First-principles data

| Crystal | Symmetry | Case | Method | Remark | Result |
|---|---|---|---|---|---|
| amorphous Ga-Zn-O with Ga:Zn = 2:1 | - | 48 Ga atoms, melt-quench model no. 1, without defects | r2SCAN with semicore states | such values missed their lab check; a learned potential made the glass | average magnitude of the ⁷¹Ga quadrupole coupling constant C_Q over all Ga atoms 16.4 MHz; average magnitude of C_Q(⁷¹Ga) for the 37 Ga atoms bonded to 4 O 16.8 MHz; average magnitude of C_Q(⁷¹Ga) for the 11 Ga atoms bonded to 5 O 15.2 MHz |
| 4H-silicon carbide | - | carbon–silicon divacancy (Vac$_\text{C}$–Vac$_\text{Si}$), 4H polytype, charge 0, spin 1, on the hexagonal site of Si and the quasi-cubic site of C, about Cs symmetry, nucleus: Si with 4 C at 1.83 to 1.90 Å, 1.83 Å from the atom with the most spin, mean of 2 alike | HSE06 hybrid DFT | the ground state is unsure | net spin within the atom's Voronoi cell 0.009 electrons; s-orbital spin population in the atom's PAW sphere -0.002 electrons; p contribution to the site's PAW-sphere spin magnetisation -0.004 electrons; atomic d spin population ρ$_{d}$ (PAW sphere) 0.009 electrons |
| aqueous cleavage of the Si-H bond of Si(BH3⁻)(SiH3)(OH)-H (a cluster model of silicon with boron) by water | - | microsolvated by 3 additional waters, in pure water, direct adduct-free channel | LC-ωPBE-D3(BJ)/SMD//B3LYP-D4 | this method missed its lab check; the change with temperature is unreliable | log10(k$_{Eyring}$/s⁻¹) per bond at 80 °C in pure water -10.5; log10(k$_{Eyring}$/s⁻¹) per bond at 160 °C in pure water -7.8 |
| germanium | - | substitutional Re, net magnetization 1 μB (q = 0), 0 μB (q = -1) | HSE06 hybrid DFT | such values missed their lab check | emission linewidth at 0 K for electron capture by the 0 charge state 0.08 eV |
| ceria (CeO$_{2}$) | Fm$\bar{3}$m | Sc-on-Ce substitution, each chemical potential set to the energy per atom of the pure element | HSE06 hybrid DFT | a hybrid suits this metal reservoir poorly; not checked against measurements | defect formation energy E^f for a mid-gap Fermi level 3.05 eV; defect charge state q (E$_{F}$ at midgap) -1 e; formation energy (charge +2, Fermi level at VBM) 0.72 eV; formation energy (charge +1, Fermi level at VBM) 1.79 eV; formation energy (charge -1, Fermi level at VBM) 4.86 eV |
| single substitutional B impurity in the surface plane of Cu(110) | - | - | BEEF-vdW on rescaled rev-vdW-DF2 geometries | the same calculation in rev-vdW-DF2 missed its lab check on pure metals; reference state: a whole plane shifted sideways, so it may depend on the slab's size | E$_{segr}$ from a like site at 3.7 Å depth to this site (negative if exothermic) -0.66 eV |
| neutral Ca atom interacting with a neutral Y atom in vacuum | - | energy: CM frame, scattering: classical, potential: repulsive part, state: lowest found | scalar-relativistic MP2 | not checked against measurements; less sure, as one determinant describes the pair poorly | cross section for momentum transfer at an energy of 100 eV 4.33 Å²; cross section for momentum transfer at an energy of 300 eV 2.55 Å²; cross section for momentum transfer at an energy of 1000 eV 1.28 Å² |
| AlF-covered W(110) | - | 1.14 nm² of surface per periodic cell | rev-vdW-DF2 | lies above a mixture of thinner and denser layers in rev-vdW-DF2 | eΦ at an adsorbate coverage of 3.5 per nm² 4.84 eV; mean Bader partial charge summed over each adsorbate, at 3.5 adsorbates per square nanometer 0.64 e; eΦ at an adsorbate coverage of 5.3 per nm² 4.79 eV; mean Bader partial charge summed over each adsorbate, at 5.3 adsorbates per square nanometer 0.59 e |
| freestanding anatase-phase (I41/amd) TiO$_{2}$ nanosheet with (100) faces and 8 cation layers | - | 2×1 cell, with 4 × (O replaced by 2 F) on each face per 72 Å² cell | r2SCAN+rVV10 | not checked against measurements; these methods wrongly put other TiO2 phases below rutile | energy relative to the bulk rutile (P42/mnm) phase and free HF and H2O at 0 K -141.5 meV per cation; excess energy of the underlying bulk polymorph over bulk rutile (P42/mnm) -4.3 meV per cation |
| TaN | P-6m2 | free-standing 0.72 nm thick (0001) film, 5 atomic layers, both faces Ta-terminated, with 6.7 N atoms/nm² adsorbed in an ordered layer on the top face | r2SCAN meta-GGA | - | relaxed interlayer distance between layers 1 and 2 from the top 1.528 Å; relaxed interlayer distance between layers 2 and 3 from the top 1.413 Å; relaxed interlayer distance between layers 3 and 4 from the top 1.420 Å |
| orthorhombic GeNiY | Pnma | r²SCAN meta-GGA geometry, axes labelled c, a, b from longest to shortest | r2SCAN + Boltzmann transport with a constant mean free path | this method missed its lab check | apparent charge-carrier density from the modulus of the mean Hall constant at 295 K 2.57 ×10²² cm⁻³; Hall mobility per nm of mean free path at 295 K 1.51 cm² V⁻¹ s⁻¹ |
| alpha-quartz silica | P3$_{2}$21 | As–F complex (As$_\text{Si}$–F$_\text{O}$), charge -1, spin 1/2, about C1 symmetry, nucleus: O with 1 Si at 1.60 Å and 1 As at 1.83 Å, 1.83 Å from the atom with the most spin | r2SCAN on HSE06 geometries | this charge is never the stable one | ¹⁷O nuclear quadrupole coupling e²Qq/h -6.49 MHz; net spin within the atom's Voronoi cell 0.048 electrons |
| monoclinic HfO2 | P21/c | interstitial Li, charge +1 | DFT (PBEsol) | - | interatomic distance r(Li–O) to the 4th closest O atom 2.08 Å; Li–O stretching force constant for the 4th nearest O atom -0.1 eV/Å²; interatomic distance r(Li–O) to the 5th closest O atom 2.20 Å; Li–O stretching force constant for the 5th nearest O atom -0.7 eV/Å²; minimum lithium–hafnium separation r$_{min}$ 2.41 Å; Li–Hf stretching force constant for the nearest Hf atom 5.7 eV/Å² |
| gas-phase reaction SiMe3(OEt) → SiHMe3 + MeCHO | - | - | ωB97M(2)//PBE0-D3(BJ) | not checked against measurements | ΔH_298K for the reaction 166.1 kJ/mol |
| 0°-aligned InSe bilayer with one layer shifting laterally from AbbA BccB to AbbA CaaC registry | - | biaxially strained by -1%, stacking written from the bottom layer up, anion sites capitalized | optB86b-vdW | not checked against measurements; sensitive to the choice of valence shells | energy per unit area required to separate the layers 18.83 meV Å⁻²; potential energy barrier for sliding one layer over the other 18.66 meV per unit cell; activation energy per unit area for layer sliding 1.359 meV Å⁻²; maximum shear stress along the interlayer sliding path 297 MPa |
| gas-phase dissociation InBr3(py) → InBr3 + pyridine | - | py: pyridine | r2SCAN-D4//ωB97X-D3(BJ) | not checked against measurements | BDE at 0 K 1.33 eV |
| e + RhF$_{2}$Cl → Cl + RhF$_{2}$+ + 2e (dissociative ionization, gas phase) | - | - | CCSD(T)//ωB97X-D3(BJ) | not checked against measurements | thermochemical threshold at 0 K 12.80 eV |
| Zn(C$_{2}$H$_{5}$) adsorbed on the Ru(0001) surface | - | - | rev-vdW-DF2 | this method missed its lab check | formation energy relative to Zn(s), CH$_{4}$(g) and H$_{2}$(g) 0.63 eV |
| gaseous IrCl2(OH) | - | name: dichloro(hydroxo)iridium | ωB97X-D3(BJ) | a ground state's spin is unsure | E$_{ZPE}$ 0.456 eV; lowest normal-mode frequency (harmonic) 70 cm^-1; maximum harmonic vibrational wavenumber 3756 cm^-1 |
| cerium-doped tetragonal HfO$_{2}$ (P42/nmc) at 6.25% cation substitution, dopants stacked in consecutive adjacent cation planes normal to the polar structure's c axis | - | σ = 0, Hf$_{30}$Ce$_{2}$O$_{64}$ supercell | r2SCAN+rVV10 | - | minimum pseudocubic lattice parameter 5.071 Å; length of the middle pseudocubic axis 5.073 Å; longest pseudocubic lattice parameter 5.194 Å |
| diamond cubic Si | Fd-3m | interstitial Fe next to interstitial H, charge +2, spin 3/2, about Cs symmetry, nucleus: Fe with 10 Si at 2.42 to 2.81 Å, part of the defect and with the most spin | PBEsol on HSE06 geometries | - | net spin within the atom's Voronoi cell 1.998 electrons |
| Co_Te point defect in suspended monolayer 2H-MoTe$_{2}$ | - | - | rev-vdW-DF2 | a lower bound, as the guest's own compounds aren't counted; not checked against measurements | neutral defect formation energy under Mo-rich conditions, with μ_Co referenced to hcp Co 2.80 eV; neutral defect formation energy under Te-rich conditions, with μ_Co referenced to hcp Co 3.07 eV |
| CH$_{2}$CNHCH$_{2}$ adsorbed on the Co(0001) surface | - | - | r2SCAN+rVV10//rev-vdW-DF2 | the same calculation in rev-vdW-DF2 missed its lab check | E$_{f}$ [CH$_{4}$(g)/NH$_{3}$(g)/H$_{2}$(g) reference] 3.67 eV |
| tetragonal (P42/nmc) HfO2 with Zr on 25% of the cation sites, with the dopants filling adjacent cation planes in turn, normal to the polar phase's b axis | - | stress-free, Hf24Zr8O64 cell | r2SCAN+rVV10 | - | average dynamical charge of Zr, Born (transverse) 5.36 e; average dynamical charge of Hf, Born (transverse) 5.30 e; average dynamical charge of O, Born (transverse) -2.66 e |
| the gas-phase ion-pair formation e⁻ + Zn(NH2) → Zn⁺ + NH2⁻ + e⁻ | - | - | PBE0-D3(BJ)//ωB97X-D3(BJ) | not checked against measurements | thermochemical threshold at 0 K 9.81 eV |
| interstitial O in amorphous InGaZnO4 (cooled at 270 K/ps) | - | at a site where it rests at charge 0 as a peroxide ion, with O bonded to In at 2.17 Å, In at 2.23 Å, In at 2.24 Å, and O bonded to Ga at 1.90 Å, In at 2.25 Å, Fermi level at the conduction band minimum, against ½O2 | DD-PBE0 | a learned potential made the glass; not checked against measurements, and a related check on crystals missed; a single hole may be bound too weakly; one site in one model; a lower form of another sort isn't counted | defect formation energy E^f[X^q] for q = -1 -0.12 eV |
| initially bare bixbyite In2O3(111), after replacing 3.4 O per nm² by S | - | 1.78 nm² cell | RPBE//r2SCAN+rVV10 | - | ΔV$_{vac}$ relative to the unmodified surface, referenced to the bulk-like potential in the slab interior 0.60 eV |
| gaseous [Au(Me-amd)]2 | - | Me-amd: N,N'-dimethylacetamidinato | PBE0-D3(BJ) | - | dipole moment of the molecule, μ 0.00 D; E$_{HOMO}$ -5.10 eV; computed E$_{gap}$ (HOMO-LUMO) 4.77 eV; ZPE correction to the electronic energy 700.1 kJ/mol; standard-state entropy at 298 K 593 J/(mol K); harmonic frequency of the mode with the highest IR intensity 1617 cm^-1 |
| wurtzite ZnO alloyed with Be at 50% of the cation sites | - | zero stress, single Zn$_{24}$Be$_{24}$O$_{48}$ SQS, homogeneous polarization switching via the nonpolar h-BN-like phase | DFT-LDA | not checked against measurements | ferroelectric switching energy barrier 240.0 meV per formula unit; relative energy of the reversed state (initial state = 0, dopants not redistributed) -2.8 meV per formula unit; spontaneous polarization P$_{s}$ (half the switched charge along c) 104.0 μC/cm2 |
| aqueous complex formation ([Cd(H$_{2}$O)$_{7}$]^2+ + C$_{3}$H$_{3}$N$_{2}$^- = [Cd(C$_{3}$H$_{4}$N$_{2}$)(OH)(H$_{2}$O)$_{4}$]^+ + 2 H$_{2}$O) | - | ligand, in any protonation state: imidazole | r2SCAN-D4/SMD//B3LYP-D4 with 12 explicit outer waters | the same calculation in ωB97M-V/SMD missed its lab check; the method's mean absolute error on like measurements is 1.9 log units | log K for binding at 25 °C 12.1 |
| amorphous-phase Ga$_{2}$O$_{3}$ | - | Ga atom (with a share of the trapped electrons; neighbours O at 1.86, 1.90 and 1.98 Å; nearest metal Ga at 2.36 Å; 3.91 Å from the defect) at an O vacancy holding one H (charge -1; as H on metal; the missing O was bonded to 3 Ga; nearest metals Ga at 1.6 Å, Ga at 1.9 Å, Ga at 2.4 Å, Ga at 3.2 Å and Ga at 3.5 Å) | HSE06 on r2SCAN geometries | such values missed their lab check; a learned potential made the glass; metals trap two of the electrons, and in HSE06 such forms are almost never as stable as charge +1 | C_Q (e²qQ/h) of ⁷¹Ga 29.0 MHz; η$_{Q}$ 0.72 |
| second transition state in the aqueous cleavage of the Si-O bond of SiH(OSiH3)2-OSiH3 (a cluster model of hydrogen silsesquioxane) by HF | - | 3 further explicit waters, etchant at 1 mol/L, associative path; at this point: H transfer | ωB97M-V/SMD//B3LYP-D4 | - | Wiberg bond order (WBO) of the silicon–oxygen bond to the leaving group 0.42; IAO atomic charge at the Si centre 1.66 e; charge of the departing O atom in the intrinsic atomic orbital basis -0.91 e |